Computed values

compound  space group  system  theory  remark  WF [eV]
Ru4Rh  P-3m1  (10-11) slab, 9.3 Å slab  HSE06 hybrid DFT  -  4.68
Y4SiAs2Se  I-4m2  (100) slab, 5.7 Å slab  r2SCAN meta-GGA  -  3.82
IrCo  R-3m  (10-11) surface, 9.1 Å film  HSE12  doubtful: the cells may be in different spin or electronic states, so their differences needn't come from the stated change  4.84
NiAgBi2  P-3m1  (10-10) slab, 11.1 Å slab  DFT (PBEsol)  -  4.13
Sc5Al3  I4/mmm  (100) slab, 8.7 Å slab  DFT-LDA  -  3.53
AlB2  -  (10-11) film, about 10 Å thick  DFT-LDA  -  4.51
CrP4 (chromium tetraphosphide)  C2/c  (001) slab, 5.3 Å slab  DFT (PBEsol)  -  5.11
IrZn8  I4/mmm  (100) surface, 16.3 Å film  vdW-DF-cx  -  3.29